Simulation summary

aqueous cleavage of the Si-N bond of Si(SiH3)2(NH2)-NHSiH3 (a cluster model of silicon-rich nitride) by water (helped by H3PO4), 3 added explicit waters, c(etchant) = 1 mol/L, along the associative path / LC-ωPBE-D3(BJ)/SMD//B3LYP-D4 (remark: this method missed its lab check; no saddle was found, so a constrained structure stands in for it) / Gibbs energy of the first transition state relative to the separated reactants (Si-O forms, 25 °C) 13.6 kJ/mol / Gibbs energy of the sixth transition state relative to the separated reactants (Si-N breaks, 25 °C) -11.2 kJ/mol
InAlP2 (P-4m2) with 6.25% of the P sites occupied by Si (1.4×10²¹ cm⁻³), ordered alloy supercell, periodic charge-neutral doping, pristine r2SCAN lattice constants, SOC not included / r²SCAN (remark: not checked against measurements) / shift of the valence band edge on doping (aligned at the host's cores) 0.291 eV / spectral weight kept by the valence band edge 79 % / share of the valence band edge on Si 12 % / shift of the conduction band edge on doping (aligned at the host's cores) 0.063 eV / spectral weight kept by the conduction band edge 99 % / share of the conduction band edge on Si 1.2 %
InP [F-43m], In-core undissociated 60° dislocation with S on the P site,, Burgers vector 1/2⟨110⟩, line along ⟨110⟩, glide plane (111), core structure: glide set, with a 5/7 ring and a single period, one defect per 16.7 Å of line / r²SCAN (remark: this method missed its lab check in Si; includes the potential of a charged line, which depends on the cell) / binding energy to the dislocation (positive if they attract, Fermi level 0.22 eV above the valence band) 0.19 eV / binding energy to the dislocation (positive if they attract, Fermi level 0.89 eV above the valence band) 0.26 eV
SiO2 on the polar planes of GaN, N atom (bonded to 1 Si at 1.68 Å and 3 Ga at 2.05 to 2.07 Å; bonded to the added Si; 1.4 Å into the GaN from the interface at the Ga face (0001) of GaN) at a Ga dangling bond (backed by three N) with Si in place of the Ga (charge +2; 1.3 Å into the GaN from the interface at the Ga face (0001) of GaN) in a stack / PBEsol ΔSCF on HSE06 geometries (remark: atoms' shifts narrowly missed their lab check; one small model of the interface) / core-level N 1s binding-energy shift (relative to the mean line inside the GaN without the defect) 1.33 eV / initial-state part of the N 1s shift (relative to the mean line inside the GaN without the defect) 1.19 eV / final-state (screening) part of the N 1s shift (relative to the mean line inside the GaN without the defect) 0.14 eV